{"formula": "tetraphosphorus octaoxide", "sg": "#15", "case": "scheme: MBD, parts: molecules", "xc": "HSE06+TS (on r²SCAN+D4's structures)", "E_latt (HSE06+TS) [kJ/mol]": 110.7}